Formula; Symmetry; Method; Elastic shear modulus [GPa]; Young's modulus [GPa]
PbNi8Co3(PO4)8; P1; r2SCAN+U; 44; 115